First-principles data

## low-density non-crystalline InGaZnO4 (mass density 5.53 g/cm³), Ga atom (bonded to 5 O; 3.91 Å from the defect) at an O vacancy holding one H (charge -1; as H on metal; the missing O was bonded to 2 In and 1 Ga; nearest metals In at 1.4 Å, In at 2.1 Å, Ga at 2.7 Å, Ga at 3.2 Å and Zn at 3.2 Å)
r²SCAN results
remark: not checked against measurements; a learned potential made the glass; it may ionize in a larger cell; metals trap two of the electrons, and in HSE06 such forms are almost never as stable as charge +1; without the cell's charged background, about 0.2 eV higher per unit of positive charge; with the core hole its sign may differ
Ga 1s binding energy shift without final-state effects, relative to the Ga average in the defect-free film: -0.35 eV
initial-state contribution to the Ga 1s binding energy shift, referenced to the same atom with no defect present: -0.14 eV